Simulation summary

orthorhombic Y2FePt3Si4 (C222), La_Y, 1 out of 6 by PBEsol => electronic density of states near the Fermi level (within about 0.4 eV) 0.466 states/eV per atom
PtPd9Ag2 (P4/mmm), Cd substituting for Ag, 1 in 4 by r²SCAN+SOC => electronic density of states near the Fermi level (within about 0.4 eV) 1.170 states/eV per atom
orthorhombic AgAu3Al2 (Amm2) by r²SCAN => electronic density of states near the Fermi level (within about 0.4 eV) 0.218 states/eV per atom
tetragonal LaZnAl (P4/nmm), Ga_Al, 1 out of 8 by OFR2 => electronic density of states near the Fermi level (within about 0.4 eV) 0.759 states/eV per atom
tetragonal NbFeNiGa (I-4m2), Pt_Fe, 1 out of 8 by PBEsol => electronic density of states near the Fermi level (within about 0.4 eV) 0.751 states/eV per atom
WAlC2 (P3m1), N substituting for C (next to 1 Al and 3 W), 1 in 18 by rMS-RPBEl => electronic density of states near the Fermi level (within about 0.4 eV) 0.356 states/eV per atom
beta-W by PBEsol => electronic density of states near the Fermi level (within about 0.4 eV) 0.403 states/eV per atom
tetragonal MnFe2Pt2Ni5 (P4/mmm), Cu_Ni (next to 4 Fe, 4 Ni and 4 Pt), 20% Cu-doped by WC => electronic density of states near the Fermi level (within about 0.4 eV) 1.173 states/eV per atom, degree of spin polarisation around EF -20.01 %, net μ_spin per cell 10.87 μB, largest on-site spin moment 2.978 μB
A15 Nb3Al (Pm-3n) by r²SCAN+SOC => electronic density of states near the Fermi level (within about 0.4 eV) 1.188 states/eV per atom
CrAg3Se4 (P-43m) by PBEsol => electronic density of states near the Fermi level (within about 0.4 eV) 0.462 states/eV per atom, degree of spin polarisation around EF 55.74 %, modulus of rigidity (Hill average) 7.18 GPa, E_VRH 19.61 GPa, stiffness matrix element C11 39.86 GPa, stiffness matrix element C12 16.39 GPa
monoclinic Ge3Si3C2 (Pm) by r²SCAN => electronic density of states near the Fermi level (within about 0.4 eV) 0.140 states/eV per atom
monoclinic Y5ScSb6 (C2/m), Te_Sb (site 2 of 2), 1 out of 18 by BEEF-vdW => electronic density of states near the Fermi level (within about 0.4 eV) 0.189 states/eV per atom
hexagonal HfMn2O3 (P-62c) by HSE03 => electronic density of states near the Fermi level (within about 0.4 eV) 0.241 states/eV per atom, degree of spin polarisation around EF -85.70 %, largest on-site spin moment 4.210 μB, ΔE_mix vs. P-62m HfO and P-62m MnO -92.20 meV per atom
orthorhombic Ti3Si (Cmcm), Ga_Si, 1 out of 8 by HSE06 => electronic density of states near the Fermi level (within about 0.4 eV) 0.590 states/eV per atom
triclinic Zr5C3Sn2 (P-1), V_Zr^{×} (site 2 of 3), 30-atom simulation cell by PBEsol => electronic density of states near the Fermi level (within about 0.4 eV) 0.328 states/eV per atom
monoclinic Mg2Y3Au2AgIn (Cm) by OFR2 => electronic density of states near the Fermi level (within about 0.4 eV) 0.661 states/eV per atom